SrAg2Au (space group R3m, rhombohedral), 197Au Mössbauer spectrum; r²SCAN; ΔEQ(Au): 2.30 mm/s; principal component of the electric field gradient at the gold site: 21.7 ×10²¹ V/m²; gold electric field gradient (EFG) asymmetry parameter: 0.00
Au2Se (space group P4/nmm), 197Au Mössbauer spectrum; r2SCAN+rVV10; ΔEQ(Au): -3.20 mm/s; principal component of the electric field gradient at the gold site: -27.1 ×10²¹ V/m²; gold electric field gradient (EFG) asymmetry parameter: 0.84
Cu2WO4 (space group P-1), Gd on Cu's site, site 2i at 0.22 0.7 0.4; r2SCAN with HSE06 band edges (remark: further charges may be stable; 4f levels left out); trap level Et − Ev (+2/+1): 1.40 eV; trap depth Ec − Et (+2/+1): 0.94 eV
Li4OsO5 (space group I4/m, tetragonal), 189Os Mössbauer spectrum; r²SCAN; Os quadrupole coupling constant: 9.73 mm/s; principal component of the electric field gradient at the osmium site: 13.7 ×10²¹ V/m²; osmium electric field gradient (EFG) asymmetry parameter: 0.00
NiPdPt2 (space group R-3m, rhombohedral); r2SCAN + SOC; nickel orbital moment m_orb for S ∥ c: 0.044 Bohr magnetons; palladium orbital moment m_orb for S ∥ c: 0.038 Bohr magnetons; platinum orbital moment m_orb for S ∥ c: 0.042 Bohr magnetons; mL(Ni) with spins along the a direction: -0.001 Bohr magnetons; mL(Pd) with spins along the a direction: 0.009 Bohr magnetons; mL(Pt) with spins along the a direction: 0.078 Bohr magnetons
Tl3UNp3S8 (space group R-3m); r2SCAN+rVV10; principal component of the electric field gradient at the thallium site: -6.12 ×10²¹ V/m²; thallium electric field gradient (EFG) asymmetry parameter: 0.13
Y3RuSe (space group P21/m, monoclinic); r2SCAN+rVV10; principal component of the electric field gradient at the ruthenium site: -6.66 ×10²¹ V/m²; ruthenium electric field gradient (EFG) asymmetry parameter: 0.25; abs(CQ) for Ru: 74.1 MHz; highest-frequency Ru NQR line: 22.0 MHz; principal component of the electric field gradient at the selenium site: 3.57 ×10²¹ V/m²; selenium electric field gradient (EFG) asymmetry parameter: 0.47
RbSb2Po4 (space group P-1, triclinic), interstitial H atom (H_i); DD-RSH-CAM (remark: further charges may be stable); trap level Et − Ev (+1/-1): 0.38 eV; trap depth Ec − Et (+1/-1): 0.05 eV
CaTaIr (space group P4/nmm, tetragonal), 193Ir Mössbauer spectrum; r²SCAN; ΔEQ(Ir): -2.28 mm/s; principal component of the electric field gradient at the iridium site: -14.8 ×10²¹ V/m²; iridium electric field gradient (EFG) asymmetry parameter: 0.00
Ni2Ir (space group Cmcm, orthorhombic); r²SCAN; width of the energy range where the principal components of Re ε differ in sign: 0.00 eV
low-temperature monoclinic bismuth orthophosphate, Fe-on-Bi substitution (Fe_Bi); r2SCAN with HSE06 band edges; trap depth Ec − Et (-1/-2): 0.18 eV
double perovskite Ca2CrMoO6; r2SCAN+U; electron density-of-states effective mass: 2.2 m₀; CB effective density of states at room temperature: 8.4e+19 cm^-3; energy separation to the next conduction band of the same spin: 0.19 eV; hole mass: 3.9 m₀; valence band effective density of states Nv at room temperature: 4.8e+20 cm^-3
Cu2MnAlSe4 (space group I-4, tetragonal); r2SCAN + SOC; manganese orbital moment m_orb for S ∥ c: 0.015 Bohr magnetons; mL(Mn) with spins along the a direction: 0.017 Bohr magnetons
NaCd2OsO6 (space group P21/c, monoclinic); r²SCAN; principal component of the electric field gradient at the osmium site: -13.6 ×10²¹ V/m²; osmium electric field gradient (EFG) asymmetry parameter: 0.91; abs(CQ) for Os: 283 MHz; highest-frequency Os NQR line: 160 MHz
Ti3Fe8Ga (space group R3m); r2SCAN + SOC; magnetic anisotropy constant K: -0.12 MJ/m³; MAE: -0.015 meV per magnetic atom
Mn4GaAl5 (space group C2/m, monoclinic); r2SCAN + SOC; magnetic anisotropy constant K: 0.062 MJ/m³; MAE: 0.015 meV per magnetic atom; anisotropy field Ba: 0.18 T; hardness parameter κ: 0.32; BH_max limit: 99 kJ/m³
CaTiTeO6 (space group P312, trigonal), Al-on-Ti substitution (Al_Ti), in the growth limit that most favours this defect; r2SCAN with HSE06 band edges; defect formation energy of the 0 charge state for EF at the valence band edge: 1.47 eV
Cd2GeSiAs4 (space group I-4), interstitial H; HSE06; trap level Et − Ev (+1/-1): 0.81 eV; trap depth Ec − Et (+1/-1): 0.20 eV
Sc2CoZn (space group Cmcm, orthorhombic); r²SCAN; Curie temp.: 322 K; magnon bandwidth: 333 meV
CrPaRuO6 (space group P-31c, trigonal); r2SCAN+U shifted to the HSE06 gap; refractive index n (λ = 589 nm): 1.70
Sc4FeIr3 (space group I4/mmm, tetragonal); r²SCAN; Néel temperature TN: 241 K; MFA critical temperature Tc: 296 K; Weiss constant θ: 289 K; magnon bandwidth: 170 meV
CsIr2Sb2 (space group I4/mmm); r2SCAN+rVV10; principal component of the electric field gradient at the iridium site: 12.8 ×10²¹ V/m²; iridium electric field gradient (EFG) asymmetry parameter: 0.00
TaMnRuPt (space group Pmmm, orthorhombic); r²SCAN; principal component of the electric field gradient at the platinum site: 6.43 ×10²¹ V/m²; platinum electric field gradient (EFG) asymmetry parameter: 0.80
Co2Ni3Pt3 (space group Immm, orthorhombic); r2SCAN + SOC; mL(Co) with spins along the a direction: 0.073 Bohr magnetons; orbital magnetic moment of cobalt with spins along the b axis: 0.074 Bohr magnetons